Simulation summary

We ran r2SCAN on ScHf5Co6 (Immm) and found that its n(Sc 3d) per atom summed over filled states is 1.9, its mean energy of the filled scandium 3d states measured from the Fermi level is -2.13 eV, its n(Hf 5d) per atom summed over filled states is 3.2, its mean energy of the filled hafnium 5d states measured from the Fermi level is -2.56 eV, its n(Co 3d) per atom summed over filled states is 7.8 and its mean energy of the filled cobalt 3d states measured from the Fermi level is -2.37 eV.
We ran r²SCAN+rVV10 on La2GaP (Cmcm) and found that its n(La 5d) per atom summed over filled states is 2.0, its n(La 4f) per atom summed over filled states is 0.1, its mean energy of the filled lanthanum 4f states measured from the Fermi level is -1.62 eV, its n(Ga 4s) per atom summed over filled states is 1.1, its mean energy of the filled gallium 4s states measured from the Fermi level is -5.74 eV and its n(Ga 4p) per atom summed over filled states is 2.3.
We ran r2SCAN on antiperovskite Lu3InN (Pm-3m) and found that its n(Lu 5d) per atom summed over filled states is 1.9, its mean energy of the filled lutetium 5d states measured from the Fermi level is -2.86 eV, its n(Lu 4f) per atom summed over filled states is 14, its mean energy of the filled lutetium 4f states measured from the Fermi level is -5.32 eV, its n(In 5s) per atom summed over filled states is 1.0 and its mean energy of the filled indium 5s states measured from the Fermi level is -6.51 eV.
When Ba5LaTe6 (C2/m) is calculated with r²SCAN+rVV10, the n(Ba 5p) per atom summed over filled states is 6.0, the mean energy of the filled barium 5p states measured from the Fermi level is -14.64 eV, the n(La 5d) per atom summed over filled states is 2.0, the n(La 4f) per atom summed over filled states is 0.2, the mean energy of the filled lanthanum 4f states measured from the Fermi level is -2.85 eV and the n(Te 5s) per atom summed over filled states is 1.8.
We ran r2SCAN on Ni15Al4Si (P4/mmm) and found that its n(Ni 3d) per atom summed over filled states is 8.9, its mean energy of the filled nickel 3d states measured from the Fermi level is -2.10 eV, its n(Al 3p) per atom summed over filled states is 2.4, its mean energy of the filled aluminum 3p states measured from the Fermi level is -4.38 eV, its n(Si 3p) per atom summed over filled states is 3.0 and its mean energy of the filled silicon 3p states measured from the Fermi level is -5.12 eV.
When CaCu5-type YCu5 (P6/mmm) is calculated with r2SCAN, the n(Y 4d) per atom summed over filled states is 2.2, the mean energy of the filled yttrium 4d states measured from the Fermi level is -2.83 eV, the n(Cu 3d) per atom summed over filled states is 9.7 and the mean energy of the filled copper 3d states measured from the Fermi level is -3.25 eV.
We ran r²SCAN+rVV10 on Tl3Pb2NpSe6 (C2/m) and found that its n(Np 6d) per atom summed over filled states is 2.5, its n(Np 5f) per atom summed over filled states is 3.9, its occupied Np 5f band center relative to the valence band maximum is -0.95 eV, its n(Se 4p) per atom summed over filled states is 4.4 and its occupied Se 4p band center relative to the valence band maximum is -1.91 eV.
When Y2Pt2Bi (P4/mbm) is calculated with r2SCAN, the n(Bi 6p) per atom summed over filled states is 3.4 and the mean energy of the filled bismuth 6p states measured from the Fermi level is -3.14 eV.
When La2PtGa (P21/m) is calculated with r2SCAN, the n(Ga 4s) per atom summed over filled states is 1.2, the mean energy of the filled gallium 4s states measured from the Fermi level is -5.94 eV, the n(Ga 4p) per atom summed over filled states is 2.1 and the mean energy of the filled gallium 4p states measured from the Fermi level is -1.53 eV.
We ran r²SCAN+rVV10 on C4H14N2O6S2Zn (C2/c) and found that its n(C 2p) per atom summed over filled states is 3.0, its occupied C 2p band center relative to the valence band maximum is -5.13 eV, its n(O 2p) per atom summed over filled states is 5.0, its occupied O 2p band center relative to the valence band maximum is -3.46 eV, its n(S 3p) per atom summed over filled states is 2.1 and its occupied S 3p band center relative to the valence band maximum is -5.12 eV.
We ran r²SCAN+rVV10 on C17H11MnN5S2 (C2/c) and found that its n(Mn 3d) per atom summed over filled states is 5.2, its occupied Mn 3d band center relative to the valence band maximum is -2.10 eV, its n(C 2p) per atom summed over filled states is 2.5, its occupied C 2p band center relative to the valence band maximum is -5.80 eV, its n(N 2p) per atom summed over filled states is 3.6 and its occupied N 2p band center relative to the valence band maximum is -4.97 eV.
When Rb2OsF6 (P-3m1) is calculated with r2SCAN, the n(Rb 4p) per atom summed over filled states is 6.0, the occupied Rb 4p band center relative to the valence band maximum is -10.49 eV, the n(Os 5d) per atom summed over filled states is 5.4, the occupied Os 5d band center relative to the valence band maximum is -4.02 eV, the n(F 2p) per atom summed over filled states is 5.6 and the occupied F 2p band center relative to the valence band maximum is -5.56 eV.